* LiBeP in P4/nmm, carriers: holes, per-atom: 0.1: DFT (PBEsol) critical temperature for superconductivity with p-type doping of 0.1 holes per atom 1.8 K, superconducting transition temperature from anisotropic theory with 0.1 holes per atom 1.8 K, electron-phonon coupling constant λ at a doping of 0.1 holes per atom 0.42, logarithmic average phonon frequency ω_log at 0.1 holes per atom 32.6 meV